First-principles data

| compound | space group | case | theory | remark | N(E) within ~0.2 eV of E_F [states/eV per atom] |
|---|---|---|---|---|---|
| Nb2MoNi | P4/mmm | (110) surface, 9.1 Å film | r²SCAN | doubtful | 0.850 |